HSE06 on r2SCAN geometries predicts that an O atom (bonded to 1 In, 1 Ga and 1 Zn; 3.40 Å from the defect) at an O vacancy holding two H (charge +2; as one H on metal and a hydroxyl; the missing O was bonded to 2 In and 1 Ga; nearest metals Ga at 1.8 Å, In at 2.4 Å, Zn at 2.9 Å, In at 3.0 Å and In at 3.7 Å) in amorphous phase of InGaZnO4 (270 K/ps quench) (remark: such values missed their lab check; a learned potential made the glass; the sign means little, as η is near 1) has an electric quadrupole coupling constant C_Q of the O-17 nucleus of 4.16 MHz.